When Ni$_6$AuCu$_2$Sn$_3$ (space group Immm) is calculated with GGA-PBEsol, the density of states N(E) averaged over approximately E$_F$ ± 0.4 eV is 0.541 states/eV per atom.

When InVN$_2$Cl$_2$ (space group Cm) (-3% biaxial strain in the (100) plane) is calculated with DFT-LDA, the calculated minimum direct energy gap is 1.193 eV.

We ran PBE0 on 2H-AlP and found that its calculated minimum direct energy gap is 3.939 eV. Experiment gives AlP (cubic, F-43m) a smallest direct gap of 3.6 eV (4.2 K, at Γ point).

We ran SCAN on PbSrHfSnO$_6$ (space group Pmmm) (remark: doubtful) and found that its hole effective mass m$_h$* harmonically averaged over directions is 1.552 mₑ.